crystal; space group; case; method; remark; result
wurtzite AlN; P63mc; Zn on Al's site next to Zn on Al's site, in its lowest form at each charge; r2SCAN meta-GGA; not checked against measurements; "lowest principal value of the elastic dipole (positive if it expands the crystal) (charge -1, Fermi level at the valence band top) 0.7 eV; middle principal value of the elastic dipole (positive if it expands the crystal) (charge -1, Fermi level at the valence band top) 13.8 eV; highest principal value of the elastic dipole (positive if it expands the crystal) (charge -1, Fermi level at the valence band top) 14.2 eV"
beta-trisilicon tetranitride; -; substitutional C impurity at the N site paired with a substitutional C impurity at the N site, energetically preferred configuration in each charge state; r2SCAN meta-GGA; not checked against measurements; "lowest principal value of the elastic dipole (positive if it expands the crystal) (charge 0) -9.1 eV; middle principal value of the elastic dipole (positive if it expands the crystal) (charge 0) 13.7 eV; highest principal value of the elastic dipole (positive if it expands the crystal) (charge 0) 13.7 eV"
4H-carborundum; -; substitutional Al impurity at the Si site paired with a substitutional Mg impurity at the Si site, energetically preferred configuration in each charge state; DD-r2SCAN; "the pair may not be bound; not checked against measurements"; "lowest principal value of the elastic dipole (positive if it expands the crystal) (charge -2, Fermi level at the valence band top) 12.6 eV; middle principal value of the elastic dipole (positive if it expands the crystal) (charge -2, Fermi level at the valence band top) 17.2 eV; highest principal value of the elastic dipole (positive if it expands the crystal) (charge -2, Fermi level at the valence band top) 21.3 eV"
Si (elemental silicon); -; substitutional In impurity paired with a substitutional Pt impurity, energetically preferred configuration in each charge state; DD-r2SCAN; -; "lowest principal value of the elastic dipole (positive if it expands the crystal) (charge +1, Fermi level at the valence band top) 4.7 eV; middle principal value of the elastic dipole (positive if it expands the crystal) (charge +1, Fermi level at the valence band top) 7.1 eV; highest principal value of the elastic dipole (positive if it expands the crystal) (charge +1, Fermi level at the valence band top) 7.1 eV"
cubic yttrium(III) oxide; Ia-3; Au interstitial, minimum-energy geometry along the jump path; r2SCAN meta-GGA; not checked against measurements; "lowest principal value of the elastic dipole (positive if it expands the crystal) (charge +1, Fermi level at the valence band top) 7.1 eV; middle principal value of the elastic dipole (positive if it expands the crystal) (charge +1, Fermi level at the valence band top) 16.2 eV; highest principal value of the elastic dipole (positive if it expands the crystal) (charge +1, Fermi level at the valence band top) 20.1 eV"
GaAs (gallium(III) arsenide); -; As-on-Ga antisite paired with a substitutional N impurity at the As site, energetically preferred configuration in each charge state; DD-r2SCAN; -; "lowest principal value of the elastic dipole (positive if it expands the crystal) (charge 0) -14.4 eV; middle principal value of the elastic dipole (positive if it expands the crystal) (charge 0) -14.4 eV; highest principal value of the elastic dipole (positive if it expands the crystal) (charge 0) 4.8 eV"
bixbyite indium sesquioxide; Ia-3; substitutional W impurity at the In site paired with an O interstitial, energetically preferred configuration in each charge state; HSE06 hybrid DFT; not checked against measurements; "lowest principal value of the elastic dipole (positive if it expands the crystal) (charge +3, Fermi level at the valence band top) 4.8 eV; middle principal value of the elastic dipole (positive if it expands the crystal) (charge +3, Fermi level at the valence band top) 8.3 eV; highest principal value of the elastic dipole (positive if it expands the crystal) (charge +3, Fermi level at the valence band top) 10.9 eV"
α-Al2O3; R-3c; Ca on Al's site next to Hf on Al's site, in its lowest form at each charge; HSE06 hybrid DFT; not checked against measurements; "lowest principal value of the elastic dipole (positive if it expands the crystal) (charge 0) 27.7 eV; middle principal value of the elastic dipole (positive if it expands the crystal) (charge 0) 40.2 eV; highest principal value of the elastic dipole (positive if it expands the crystal) (charge 0) 40.2 eV"
rutile GeO2; P42/mnm; interstitial vanadium (V, which isn't a vacancy), in the lowest form on its migration path; r2SCAN meta-GGA; "the supercell may bias an open shell's anisotropy; not checked against measurements"; "lowest principal value of the elastic dipole (positive if it expands the crystal) (charge +3, Fermi level at the valence band top) 14.2 eV; middle principal value of the elastic dipole (positive if it expands the crystal) (charge +3, Fermi level at the valence band top) 26.2 eV; highest principal value of the elastic dipole (positive if it expands the crystal) (charge +3, Fermi level at the valence band top) 41.5 eV"
Cu2O (dicopper oxide); Pn-3m; substitutional Cl impurity at the O site paired with a substitutional Cl impurity at the O site, energetically preferred configuration in each charge state; HSE06 hybrid DFT; "the supercell may bias an open shell's anisotropy; not checked against measurements"; "lowest principal value of the elastic dipole (positive if it expands the crystal) (charge +1, Fermi level at the valence band top) 7.3 eV; middle principal value of the elastic dipole (positive if it expands the crystal) (charge +1, Fermi level at the valence band top) 11.0 eV; highest principal value of the elastic dipole (positive if it expands the crystal) (charge +1, Fermi level at the valence band top) 15.4 eV"
zinc-blende AlAs; F-43m; Ni on Al's site, in its lowest form at each charge; r2SCAN meta-GGA; not checked against measurements; "lowest principal value of the elastic dipole (positive if it expands the crystal) (charge -2, Fermi level at the valence band top) -3.8 eV; middle principal value of the elastic dipole (positive if it expands the crystal) (charge -2, Fermi level at the valence band top) -0.5 eV; highest principal value of the elastic dipole (positive if it expands the crystal) (charge -2, Fermi level at the valence band top) -0.5 eV"
GaN (gallium(III) nitride); -; substitutional F impurity at the N site paired with a substitutional Ge impurity at the Ga site, energetically preferred configuration in each charge state; DD-r2SCAN; "the pair may not be bound; not checked against measurements"; "lowest principal value of the elastic dipole (positive if it expands the crystal) (charge +3, Fermi level at the valence band top) 4.1 eV; middle principal value of the elastic dipole (positive if it expands the crystal) (charge +3, Fermi level at the valence band top) 13.7 eV; highest principal value of the elastic dipole (positive if it expands the crystal) (charge +3, Fermi level at the valence band top) 14.3 eV"
monoclinic zirconium oxide; -; substitutional Ti impurity at the Zr site paired with an O interstitial, energetically preferred configuration in each charge state; DD-r2SCAN; not checked against measurements; "lowest principal value of the elastic dipole (positive if it expands the crystal) (charge 0) -10.8 eV; middle principal value of the elastic dipole (positive if it expands the crystal) (charge 0) 2.8 eV; highest principal value of the elastic dipole (positive if it expands the crystal) (charge 0) 7.9 eV"
HfZrO4; Pc; F on O's site next to Sr on Hf's site, an ordered alloy, in its lowest form at each charge; HSE06 hybrid DFT; "unreliable, as a carrier is only weakly bound; not checked against measurements"; "lowest principal value of the elastic dipole (positive if it expands the crystal) (charge -3, Fermi level at the valence band top) 12.0 eV; middle principal value of the elastic dipole (positive if it expands the crystal) (charge -3, Fermi level at the valence band top) 18.4 eV; highest principal value of the elastic dipole (positive if it expands the crystal) (charge -3, Fermi level at the valence band top) 36.9 eV"
HfSiO4; I41/amd; C on O's site next to a vacancy of O, in the lowest form on its migration path; DD-r2SCAN; "a rival form or path lies close; not checked against measurements"; "lowest principal value of the elastic dipole (positive if it expands the crystal) (charge -2, Fermi level at the valence band top) 6.2 eV; middle principal value of the elastic dipole (positive if it expands the crystal) (charge -2, Fermi level at the valence band top) 8.0 eV; highest principal value of the elastic dipole (positive if it expands the crystal) (charge -2, Fermi level at the valence band top) 9.7 eV"
InP (indium(III) phosphide); -; substitutional S impurity at the P site paired with the In vacancy, energetically preferred configuration in each charge state; r2SCAN meta-GGA; -; "lowest principal value of the elastic dipole (positive if it expands the crystal) (charge -1, Fermi level at the valence band top) -9.9 eV; middle principal value of the elastic dipole (positive if it expands the crystal) (charge -1, Fermi level at the valence band top) -5.8 eV; highest principal value of the elastic dipole (positive if it expands the crystal) (charge -1, Fermi level at the valence band top) -4.1 eV"